First-principles data

- Al6P5N (P31m): PBEsol+D3 reciprocal of the direction-averaged inverse hole effective mass 0.421 mₑ
- Cd₁₀Hg₂SeSTe₁₀ (P1, No. 1): optB88-vdW (remark: doubtful: the gap is so narrow that the bands may be inverted) reciprocal of the direction-averaged inverse hole effective mass 0.081 mₑ
- SnSi₅ (I-4m2, No. 119): GGA-PBE (remark: doubtful: the gap is so narrow that the bands may be inverted) reciprocal of the direction-averaged inverse hole effective mass 0.189 mₑ
- ordered Sn₀.₇₅Ge₀.₂₅S₀.₂₅Se₁.₇₅ (Pm, No. 6), sheet, number of layers: 1: PBE+D3(BJ) reciprocal of the direction-averaged inverse hole effective mass 0.359 mₑ
- BaSbCl (Cc): GLLB-SC reciprocal of the direction-averaged inverse hole effective mass 0.832 mₑ
- Cu₃TaSe₂S₂ (Cmm2, No. 35): rev-vdW-DF2 reciprocal of the direction-averaged inverse hole effective mass 0.643 mₑ
- ordered ScGa₀.₅Al₀.₅O₃ (R3, No. 146): GGA-PBEsol (remark: doubtful) reciprocal of the direction-averaged inverse hole effective mass 1.062 mₑ
- RbZnCl₃ (P6₃/mmc, No. 194): GGA-PBEsol (remark: doubtful) reciprocal of the direction-averaged inverse hole effective mass 1.187 mₑ
- PbSnO2 (P4mm): rev-vdW-DF2 reciprocal of the direction-averaged inverse hole effective mass 1.931 mₑ
- GeO₂ (P6₃22, No. 182): AM05 reciprocal of the direction-averaged inverse hole effective mass 2.550 mₑ
- LiAg₃Br₄ (C2/m, No. 12): GGA-PBE (remark: doubtful) reciprocal of the direction-averaged inverse hole effective mass 0.770 mₑ
- In₂Al₅AsP₆ (Cm, No. 8): GGA-PBEsol reciprocal of the direction-averaged inverse hole effective mass 0.431 mₑ